Computed values

At the r2SCAN level, rhombohedral Mg5Ta3N8 (R-3m) shows an E_f of -1.30 eV atom⁻¹.

At the r2SCAN level, mullite-type Bi2Ga4O9 shows an E_f of -1.84 eV atom⁻¹.

According to r2SCAN+rVV10, Hf(SO4)2·4H2O (Fddd) has an E_f of -1.60 eV atom⁻¹.

At the r2SCAN level, Ba2WO5 (Pnma) shows an E_f of -2.95 eV atom⁻¹.

According to r2SCAN, the random-alloy phase of ScAs0.767S0.233 (Fm-3m) has an E_f of -1.74 eV atom⁻¹.

At the r2SCAN level, the random-alloy phase of MgGe0.875Si0.125P2 (I-42d) shows an E_f of -0.42 eV atom⁻¹.

According to r2SCAN+rVV10, HgZnTe2 (I-42d) has an E_f of -0.34 eV atom⁻¹.

At the r2SCAN+rVV10 level, Sr2CuZn (R3m) shows an E_f of -0.13 eV atom⁻¹.